{"compound": "(121) monoclinic ScNdCs2S4 surface", "space_group": "P2/c, no. 13", "method": "r2SCAN+rVV10", "surface energy [J/m2]": 0.42}
{"compound": "orthorhombic thallium(I) metavanadate (TlVO3)", "space_group": "Pbcm, no. 57", "system": "(110) slab", "method": "r2SCAN+rVV10", "surface energy [J/m2]": 0.43}
{"compound": "(01-1) triclinic Sn4In7Zn4MoSb15Br surface", "space_group": "P1, no. 1", "method": "r2SCAN+rVV10", "surface energy [J/m2]": 0.60}
{"compound": "Y3Zr2Sn2Ge", "space_group": "Cmcm", "system": "(111) surface", "method": "r2SCAN", "surface energy [J/m2]": 1.46}
{"compound": "(011) orthorhombic TiHfZnO5 surface", "space_group": "Pmma, no. 51", "method": "r2SCAN", "surface energy [J/m2]": 0.79}
{"compound": "(021) orthorhombic Ir3GeSi2 surface", "space_group": "Pnma, no. 62", "method": "r2SCAN", "surface energy [J/m2]": 1.80}
{"compound": "NaTaTe2", "space_group": "P63/mmc", "system": "(10-10) surface", "method": "r2SCAN+rVV10", "surface energy [J/m2]": 0.58}
{"compound": "(001) orthorhombic Ni5Si surface", "space_group": "Cmmm, no. 65", "method": "r2SCAN", "surface energy [J/m2]": 2.47}
{"compound": "(10-12) trigonal MnMgTeO6 surface", "space_group": "P312, no. 149", "method": "r2SCAN+U", "remark": "may be polar", "surface energy [J/m2]": 1.14}
{"compound": "(001) monoclinic SrRb2B3CN2 surface", "space_group": "C2, no. 5", "method": "r2SCAN+rVV10", "surface energy [J/m2]": 0.25}
{"compound": "(001) orthorhombic AcCaSi2 surface", "space_group": "Amm2, no. 38", "method": "r2SCAN", "surface energy [J/m2]": 0.60}
{"compound": "(311) cubic HgCa7O8 surface", "space_group": "Fm-3m, no. 225", "method": "r2SCAN", "surface energy [J/m2]": 1.35}